{"formula": "Nb14Al28C35F", "sg": "R3", "case": "ISPIN = 1", "xc": "r2SCAN", "mass per unit volume [g/cc]": 4.73, "crystal binding energy relative to isolated atoms [eV/atom]": 6.21, "DOS at E_F [per eV per atom]": 0.144}
{"formula": "Na2ZrSe3", "sg": "C2/m", "xc": "r²SCAN+rVV10", "mass per unit volume [g/cc]": 4.40, "formation energy with respect to competing phases [meV per atom]": -81, "crystal binding energy relative to isolated atoms [eV/atom]": 4.27}
{"formula": "BiTh2N2", "sg": "I4/mmm", "xc": "r2SCAN", "mass per unit volume [g/cc]": 9.92, "formation energy with respect to competing phases [meV per atom]": -168, "crystal binding energy relative to isolated atoms [eV/atom]": 6.46, "DOS at E_F [per eV per atom]": 0.16, "lab value": "density 10.3 g/cm³ ((Na0.25Bi0.75)2O2Cl type, X-ray density)"}
{"formula": "Cs2AuPS4", "sg": "Pbcm", "xc": "r2SCAN", "mass per unit volume [g/cc]": 4.06, "formation energy with respect to competing phases [meV per atom]": -37, "crystal binding energy relative to isolated atoms [eV/atom]": 3.44}
{"formula": "TiMoIr6", "sg": "Fm-3m", "xc": "r2SCAN", "mass per unit volume [g/cc]": 18.79, "formation energy with respect to competing phases [meV per atom]": 7, "crystal binding energy relative to isolated atoms [eV/atom]": 7.19, "DOS at E_F [per eV per atom]": 0.42}
{"formula": "KC4ON3H2", "sg": "P2_1/c", "xc": "r²SCAN+rVV10", "mass per unit volume [g/cc]": 1.68, "formation energy with respect to competing phases [meV per atom]": 193, "crystal binding energy relative to isolated atoms [eV/atom]": 5.22}
{"formula": "Fe4Ni3", "sg": "I4/mmm", "xc": "r2SCAN", "mass per unit volume [g/cc]": 8.41, "formation energy with respect to competing phases [meV per atom]": 11, "crystal binding energy relative to isolated atoms [eV/atom]": 4.74, "DOS at E_F [per eV per atom]": 0.63}
{"formula": "monoclinic Sm2Mo3O12", "xc": "r2SCAN", "mass per unit volume [g/cc]": 5.45, "formation energy with respect to competing phases [meV per atom]": -23, "lab value": "Sm2Mo3O12 (phase not stated): density 5.36 g/cm³"}